Compound & System & Theory & Remark & Si 2p3/2 core ionization energy (relative to the vacuum level of the surface with no adsorbate, calibrated using one experimental peak) [eV] & E$_{B}$(Si 2p3/2) − E$_{B}$(substrate Si 2p3/2) [eV] \\
\hline
α-cristobalite SiO$_{2}$(101) slab with single (Q3) silanols at a coverage of 4.9 nm⁻² & surface Si atom (bonded to 3 O, and to F of the adsorbate; 0.8 Å below the adsorbate-free surface's top heavy atom) beside adsorbed atomic F, coverage = 0.61/nm2 & HSE06 ΔSCF on r²SCAN+rVV10 geometries & its lab check passed, but had no case like this; at best metastable, as a reacted form is lower; a bond of the surface opens & 109.17 & 0.48 \\